According to r2SCAN+rVV10, AgCd2InS4 in Pmn21 has a formation energy of -0.67 eV/atom.